Calculated properties

Crystal; Space group; Functional; Volume [Å³ per atom]
monoclinic Li5ReO5; C2/m, monoclinic; r²SCAN; 9.3